| compound | symmetry | case | functional | remark | surface formation energy [J/m²] |
|---|---|---|---|---|---|
| (10-11)-oriented Bi4 Mg1 Rh2 surface | R-3m | film 3.9 angstroms in thickness | HSE06 | doubtful: it includes the strain energy of another functional's geometry | 0.56 |
| NbSiSb | P4/nmm | (100) surface, 5.4 Å film | MACE-MPA-0 (machine-learned potential) | - | 1.42 |
| (001)-oriented Cu4 P2 Y1 surface | P42/mnm | film 9.4 angstroms in thickness | PET-OMat-S (machine-learned potential) | - | 1.20 |
| Co3Pd | Pm-3m | (111) surface, 6.2 Å film | r2SCAN | - | 1.95 |
| (100)-oriented Ge1 Mg2 Pt1 Sr1 surface | I4mm | film 8.8 angstroms in thickness | PBEsol | - | 1.04 |
| MgHfNi2Bi2 | I-42d | (110) surface, 8.7 Å film | PET-OMat-S+D3(BJ) (machine-learned potential) | - | 1.50 |
| Sc3CoAl3Sn2 | P-62m | (10-10) surface, 6.0 Å film | r2SCAN | - | 1.13 |
| (100)-oriented Pb1 S2 Se1 Sn2 surface | Cmc21 | film 11.3 angstroms in thickness | LDA | doubtful: it includes the strain energy of another functional's geometry | 0.25 |